Computed values

| crystal | system | theory | remark | result |
|---|---|---|---|---|
| SiO2 on 4H-SiC(0001) and (000-1) (model 2) | C atom (bonded to 1 C at 1.68 Å and 4 Si at 1.79 to 1.92 Å; 2.0 Å from the defect's centre; 1.5 Å into the 4H-SiC from the interface at the Si face (0001) of 4H-SiC) at a C dangling bond (backed by three Si, a C adatom over a second-layer C) with added H (charge +2; 0.5 Å into the amorphous SiO2 from the interface at the Si face (0001) of 4H-SiC) in a stack | r2SCAN ΔSCF on HSE06 geometries | atoms' shifts narrowly missed their lab check; one small model of the interface; the defect has rebonded away from its first site | C 1s XPS peak shift toward higher binding energy relative to the mean line inside defect-free 4H-SiC 2.08 eV |
| V_S–Cl complex near the a-Al2O3/1L-MoS2 interface | 1.5 Å into the monolayer MoS2 from interface 1 | HSE06+D3(BJ) | one site in one model | net spin moment, q = +1 0.00 μ_B; Cl–Mo bond length, the shortest bond of the Cl atom, in charge state +1 2.452 angstrom; atomic charge of Cl in the intrinsic atomic orbital basis, charge state +1 -0.06 e |